* clean m-HfO₂(001), surface Hf atom (bonded to 5 O, and to F of the adsorbate; 1.4 Å below the adsorbate-free surface's top heavy atom) beside intact adsorbed CHF3, θ = 0.95 nm⁻²: HSE06 ΔSCF on r2SCAN+rVV10 geometries (remark: its lab check passed, but had no case like this; the surface is metastable, as it has a lower form; a bond of the surface opens; less sure for a transition metal in a compound) Hf 4f7/2 CLS relative to the substrate component 0.30 eV